Simulation summary

crystal  symmetry  functional  result
Al2InY2  No. 127  DFT-r2SCAN  mean Bader basin volume (Y) 18.0 Å³; mean Bader basin volume (In) 33.3 Å³; mean Bader basin volume (Al) 24.8 Å³
Ca6Co2Sn7  C2/m  DFT-r2SCAN  mean Bader basin volume (Ca) 15.5 Å³; mean Bader basin volume (Co) 18.0 Å³; mean Bader basin volume (Sn) 38.6 Å³
Co5Sn4Zr18  No. 6  DFT-r2SCAN  mean Bader basin volume (Zr) 18.1 Å³; mean Bader basin volume (Co) 22.0 Å³; mean Bader basin volume (Sn) 30.3 Å³
CaLaPdRh  No. 38  DFT-r2SCAN  mean Bader basin volume (Ca) 14.2 Å³; mean Bader basin volume (La) 23.1 Å³; mean Bader basin volume (Rh) 27.7 Å³; mean Bader basin volume (Pd) 28.7 Å³
WZn3Zr4  No. 123  DFT-r2SCAN  mean Bader basin volume (Zr) 16.2 Å³; mean Bader basin volume (W) 24.1 Å³; mean Bader basin volume (Zn) 20.0 Å³
Yb3Rh2H12  P-3m1  DFT-r2SCAN  mean Bader basin volume (Yb) 15.7 Å³; mean Bader basin volume (Rh) 16.6 Å³; mean Bader basin volume (H) 7.0 Å³
AgO2Y  No. 194  DFT-r2SCAN  mean Bader basin volume (Ag) 23.8 Å³; mean Bader basin volume (Y) 12.6 Å³; mean Bader basin volume (O) 14.8 Å³
AuGeN2V4  No. 187  DFT-r2SCAN  mean Bader basin volume (V) 9.2 Å³; mean Bader basin volume (Au) 21.4 Å³; mean Bader basin volume (Ge) 18.8 Å³; mean Bader basin volume (N) 10.0 Å³